DFT results

[DFT-r2SCAN] one N atom replacing one O atom in amorphous Ga-Zn oxide (Ga:Zn atomic ratio 1:5), at an O site originally bonded to Zn at 1.90 Å, Zn at 1.95 Å, Zn at 1.99 Å, Zn at 2.06 Å (remark: a learned potential made the glass; not checked against measurements, and a related check on crystals missed; the RPA puts such levels lower in energy; one site in one model): Ec − ε(+/−) = 0.98 eV